Formula, System, Functional, Remark, ΔE_B(Hf 4f7/2) relative to the substrate line [eV], Hf 4f7/2 BE shift from the substrate line (initial-state part only) [eV], Relaxation contribution to the Hf 4f7/2 chemical shift with respect to the substrate peak [eV]
am-HfO₂ with a surface OH concentration of 6.7 per nm², "surface Hf atom (bonded to 6 O, and to F of the adsorbate; 3.3 Å below the adsorbate-free surface's top heavy atom) beside intact adsorbed SiMe3F, adsorbed at a surface density of 0.84 × 10¹⁴ per cm²", r2SCAN ΔSCF on r2SCAN+rVV10 geometries, "its lab check passed, but had no case like this; one small patch, and a learned potential made the glass; less sure for a transition metal in a compound", 0.32, 0.22, 0.10